Q: What does r2SCAN + SOC give for Fe2Rh3 (C2/m)?
A: The MCA constant is 0.27 MJ/m³ and the MAE is 0.055 meV per magnetic atom.

Q: What does r2SCAN+U shifted to the HSE06 gap give for Fe13O15 (P-1)?
A: The direct absorption coefficient at 589 nm is 11 per μm.

Task: estimate the r2SCAN with HSE06 band edges result for C_O in ZnWO4 (P2/c) (4g (0.28, 0.39, 0.06), in the defect's most favourable growth limit).
Answer: defect formation energy at the valence band maximum (q = +3) -3.35 eV

Task: estimate the r2SCAN+rVV10 result for Pnma Ni2Ge(101) on R-3m CuRhO2(10-14).
Answer: potential step due to the interface dipole -0.97 eV

Q: What does r2SCAN give for BaAuZn (Immm)?
A: The unsigned quadrupole coupling constant (QCC) of Au is 343 MHz and the maximum gold nuclear quadrupole resonance (NQR) frequency is 175 MHz.

Q: What does r2SCAN+rVV10 give for ZnGaAlTeSe3 (P1)?
A: The 1D u_rms(Zn) at 0 K is 0.049 Å, the 1D u_rms(Ga) at 0 K is 0.045 Å, the 1D u_rms(Al) at 0 K is 0.052 Å, the 1D u_rms(Te) at 0 K is 0.039 Å and the 1D u_rms(Se) at 0 K is 0.044 Å.

Task: estimate the r2SCAN + SOC result for 2H-VTe2 (P63/mmc).
Answer: Te orbital moment for magnetization along the c axis 0.010 μB, orbital moment μL of V for spins parallel to the a axis 0.016 μB and orbital moment μL of Te for spins parallel to the a axis 0.015 μB

Q: What does r2SCAN+rVV10 give for NpHBr2 (P6_3/mmc)?
A: The VBM-referenced center of mass of the occupied Np 5f partial DOS is -0.20 eV and the VBM-referenced center of mass of the occupied H 1s partial DOS is -3.50 eV.

Q: What does r2SCAN + SOC give for free holes in Zr2NiAs2 (P6_3/mmc) (remark: The undoped crystal's own electrons and holes change the coefficient by 10 μV/K or more up to 10²¹ per cm³ at 300 K, up to 10²¹ at 600 K and up to 10²¹ at 900 K, and the second set's often at heavier doping and lower temperature too. Those values, of which some even have their sign reversed, hang on the overlap, and on giving electrons and holes the same relaxation time. r2SCAN can close a real gap. HSE06 gives these bands no gap)?
A: The thermopower at 300 K for a doping level of 1e+21 cm⁻³ is -4 μV/K.

Q: What does HSE06 give for Cd vacancy in CdGa4As4Se (R3m) (remark: further charges may be stable)?
A: The charge-state transition level (2−/−) referenced to the VBM is 0.48 eV and the charge-state transition level (2−/−) under the CBM is 0.63 eV.

Q: What does r2SCAN+rVV10 shifted to the HSE06 gap give for AgI4 (P1)?
A: The direct absorption coefficient at 589 nm is 3.6 per μm.

Task: estimate the r2SCAN + SOC result for Bi2Ge3Te6 (R-3m) (remark: The undoped crystal's own electrons and holes change the coefficient by 10 μV/K or more up to 10¹⁸ per cm³ at 300 K, up to 10²⁰ at 600 K and up to 10²⁰ at 900 K, and the second set's often at heavier doping and lower temperature too. Those values hang on the gap, and on giving electrons and holes the same relaxation time. r2SCAN usually makes a gap too narrow. HSE06 gives these bands a gap of 0.19 eV).
Answer: intrinsic Seebeck coefficient at 600 K 145 μV/K and intrinsic Seebeck coefficient at 900 K 107 μV/K

Q: What does r2SCAN give for Mg3IrPd2Ga3 (P-62m)?
A: The electric field gradient Vzz at Ir is 17.2 ×10²¹ V/m² and the Ir-site field-gradient asymmetry parameter is 0.00.

Task: estimate the HSE06 result for Ni_Ge in GeSb2Te4 (R3m).
Answer: charge-state transition level (−/0) referenced to the VBM 0.16 eV and charge-state transition level (−/0) under the CBM 0.24 eV

Q: What does r2SCAN give for Ca6MgAg (I4/mmm)?
A: The DOS at the Fermi level is 0.75 per eV per atom and the γ_bare is 14.24 mJ/(mol K²).

Task: estimate the r2SCAN result for BaB12H12 (P31c) (temperature: 600 K).
Answer: κ_lat (a axis) 0.78 W/mK, κL,b 0.78 W/mK and phonon thermal conductivity parallel to c 0.91 W/mK

Q: What does r2SCAN give for the 197Au Mössbauer spectrum of PtAu2Zn8 (C2/m)?
A: The quadrupole splitting ΔEQ of Au is 1.09 mm/s, the electric field gradient Vzz at Au is 9.89 ×10²¹ V/m² and the Au-site field-gradient asymmetry parameter is 0.50.

Q: What does r2SCAN give for Dy2OsB6 (Pbam)?
A: The electric field gradient Vzz at Os is 5.69 ×10²¹ V/m², the Os-site field-gradient asymmetry parameter is 0.97, the unsigned quadrupole coupling constant (QCC) of Os is 118 MHz and the maximum osmium nuclear quadrupole resonance (NQR) frequency is 67.8 MHz.

Task: estimate the r2SCAN + SOC result for CrSnSbO6 (P-31c).
Answer: orbital moment μL of Cr for spins parallel to [−0.04 0 1] -0.025 μB and orbital moment μL of Cr for spins parallel to [1 0 0.01] -0.024 μB

Q: What does r2SCAN + SOC give for VAlB4 (Immm)?
A: The orbital moment μL of V for spins parallel to [−0.59 1 0] is -0.011 μB.

Q: What does r2SCAN with HSE06 band edges give for La on Ba's site in BaSbO2Cl (Cmcm) (in the growth that favours it most) (remark: further charges may be stable)?
A: The defect formation enthalpy with the Fermi energy at midgap is 0.67 eV.

Task: estimate the r2SCAN result for NaBiCu2F8 (I422).
Answer: rms displacement of Na along c at 298 K 0.126 Å, rms thermal displacement of Na atoms normal to the c axis at 298 K 0.119 Å, rms displacement of Bi along c at 298 K 0.079 Å, rms thermal displacement of Bi atoms normal to the c axis at 298 K 0.087 Å, rms displacement of Cu along c at 298 K 0.091 Å and rms thermal displacement of Cu atoms normal to the c axis at 298 K 0.103 Å

Task: estimate the r2SCAN result for SrHgAs2O7 (P-1).
Answer: electric field gradient Vzz at Hg 21.1 ×10²¹ V/m² and Hg-site field-gradient asymmetry parameter 0.57

Task: estimate the r2SCAN+U result for KNiAl2(PO4)3·2H2O (C2/c) (temperature: 300 K).
Answer: 4ph percentage of the scattering rate of heat-carrying modes 18

Task: estimate the HSE06 result for Co_Sn in Cu2CdSnS4 (Pmn2_1).
Answer: charge-state transition level (2−/−) referenced to the VBM 0.46 eV and charge-state transition level (2−/−) under the CBM 0.67 eV

Task: estimate the r2SCAN+rVV10 result for MgGa2TeSe3 (P1).
Answer: 1D u_rms(Mg) at 298 K 0.124 Å, 1D u_rms(Ga) at 298 K 0.111 Å, 1D u_rms(Te) at 298 K 0.110 Å and 1D u_rms(Se) at 298 K 0.111 Å

Q: What does r2SCAN give for Fe2Pt2O7 (Fd-3m)?
A: The mean-field critical temperature is 116 K, the θCW is -293 K and the magnon bandwidth W is 23 meV.

Task: estimate the HSE06 + SOC result for electrons in Y2Zr8O19 (P-4m2).
Answer: maximum S²σ/τ at 300 K 2.3 ×10¹⁰ W/(m K² s), maximum S²σ/τ at 600 K 5.2 ×10¹⁰ W/(m K² s) and maximum S²σ/τ at 900 K 9.4 ×10¹⁰ W/(m K² s)

Q: What does r2SCAN give for Y5Ta2C7 (Cmmm)?
A: The Ta-site field-gradient asymmetry parameter is 0.12.

Q: What does r2SCAN + SOC give for free holes in HfSiSe (P4/nmm) (remark: The undoped crystal's own electrons and holes change the coefficient by 10 μV/K or more up to 10²¹ per cm³ at 300 K, up to 10²¹ at 600 K and up to 10²¹ at 900 K, and the second set's often at heavier doping and lower temperature too. Those values, of which some even have their sign reversed, hang on the overlap, and on giving electrons and holes the same relaxation time. r2SCAN can close a real gap. HSE06 gives these bands no gap)?
A: The maximum S²σ/τ at 600 K is 0.53 ×10¹⁰ W/(m K² s).

Task: estimate the r2SCAN + SOC result for V2AuN (R-3m).
Answer: MCA constant 1.43 MJ/m³ and MAE 0.22 meV per magnetic atom

Task: estimate the r2SCAN result for ordered Ga0.25Al0.75N (Pm) (remark: signs depend on the cell's orientation).
Answer: Pockels tensor component r11 (electronic part) 0.31 pm/V, Pockels tensor component r31 (electronic part) 0.10 pm/V, Pockels tensor component r21 (electronic part) 0.08 pm/V and Pockels tensor component r62 (electronic part) 0.08 pm/V